When the (11-20) surface of Cd3SSe2 (P-3m1) (7.9 Å film) is calculated with RPBE (remark: doubtful: it includes the strain energy of another functional's geometry), the surface energy per unit area is 0.34 J m-2.
We ran GGA-PBE on a two-dimensional (2D) nanosheet of As4S3Se3 (remark: doubtful) and found that its electron affinity is 3.69 eV.
When W2CoNi (Pmmm) is calculated with r²SCAN, the calculated electronic band gap is 0.00 eV.
When B2CoFe (Pmn2_1) is calculated with GGA-PBEsol, the lattice constant a is 2.985 angstrom, the lattice constant b is 5.212 angstrom, the lattice parameter c is 3.920 angstrom, the theoretical density is 7.427 g/cc, the ⟨d_NN⟩ is 1.950 angstrom and the minimum atomic pair distance r_min is 1.812 angstrom.
When AgCu2Rh (P2/m) is calculated with GGA-PBEsol, the DOS within ~0.4 eV of E_F is 0.676 states/eV per atom, the formation energy referenced to the Cmmm phases of RhCu3 and RhAg3 is 76.09 meV/atom, the G_H is 61.52 GPa, the Young's modulus (Voigt–Reuss–Hill average) is 165.6 GPa, the highest zone-center phonon frequency of the computed cell is 271.6 cm-1 and the ν_H is 0.346.
When AlGaInP3(11-20) (P3m1) (7.9 Å film) is calculated with WC, the E_vac − E_VBM is 5.43 eV.
When the (110) surface of HfGeTe4 (Cmc21) (11.5 Å film) is calculated with vdW-DF-cx, the E_vac − E_VBM is 4.74 eV.
When hafnium titanate(001) (C2/m) (12.9 Å film) is calculated with MACE-MPA-0 (machine-learned potential), the surface energy per unit area is 0.41 J m-2.
When chromium(III) tantalate(110) (I4_1md) (9.3 Å film) is calculated with r²SCAN, the electron affinity is 5.00 eV.
We ran GGA-PBEsol on the (010) surface of TiGe2 (Immm) (7.0 Å film) and found that its DOS within ~0.2 eV of E_F is 0.631 states/eV per atom.
We ran r2SCAN+rVV10 on a sheet of W2MoS4Se2 (Cm) (1 layer) (remark: doubtful) and found that its E_vac − E_VBM is 6.04 eV.
When the (11-20) surface of SrAl2Si2 (P-3m1) (8.4 Å film) is calculated with GGA-PBE, the surface energy per unit area is 0.76 J m-2.
When MnP-type palladium monogermanide(001) (12.4 Å film) is calculated with GGA-PBE, the DOS within ~0.2 eV of E_F is 0.426 states/eV per atom.
When O8P2ScY (I-4m2) is calculated with GGA-PBEsol, the V/N is 11.2 Å³/atom.
When TiCl4 (C2/c) is calculated with r2SCAN+D3(BJ), the average nearest-neighbor distance for chlorine atoms is 2.270 angstrom.
When a neutral vacancy on the W sublattice (V_W) (site 2 of 3) in S8TaW3 (Pmm2) (24-atom cell, from the pure elements) is calculated with revPBE (remark: doubtful: it includes the strain energy of another functional's geometry), the E_form is 5.99 eV.